Simulation summary

With r²SCAN, we obtain for Ba$_2$FeH$_6$ [Fm$\bar{3}$m] a H$_2$ release energy of 1.07 eV per molecule and a relative mass loss Δm/m$_0$ for the first H$_2$ release step of 0.60 %.
Calculations on perovskite sodium magnesium hydride with r²SCAN yield a H$_2$ release energy of 0.92 eV per molecule and a relative mass loss Δm/m$_0$ for the first H$_2$ release step of 4.01 %.
With r²SCAN, we obtain for Y$_4$MgH$_6$ [I4/mmm] a H$_2$ release energy of 2.37 eV per molecule and a relative mass loss Δm/m$_0$ for the first H$_2$ release step of 1.57 %.